Calculated properties

MgSc2Al9 intermetallic [P4/mmm], W at the Sc position, 1 of 8 replaced by SOGGA11 (remark: doubtful: it includes the strain energy of another functional's geometry) → substitutional energy 2.08 eV
MnFePdNi [P3m1], Pt substituting for Ni, 11.1% Pt by r2SCAN (remark: doubtful) → M_tot per cell 65.87 μ_B
barium nickel tin antimonide (BaNi2SnSb) [P4/nmm] by GAM → DOS near EF (about ±0.4 eV) 0.708 states/eV per atom
cubic Laves phase Co2Nb by LDA → DOS near EF (about ±0.4 eV) 1.524 states/eV per atom
PbSnGa2Pt2Ba2Ge2 [C2] by PBEsol → K0 72 GPa
HfMoGa6 intermetallic [P4/mmm], Ti at the Hf position, 1 of 4 replaced by r2SCAN → substitutional energy -0.03 eV
IrCo2 intermetallic [C2/m], (001) face, film thickness 17.5 Å by r2SCAN → net magnetic moment μ 1.45 μB/atom
TaNbPd10Ag4 intermetallic [Cmmm] by r2SCAN → mean interatomic distance between tantalum and its 12 nearest neighbouring atoms 2.759 Å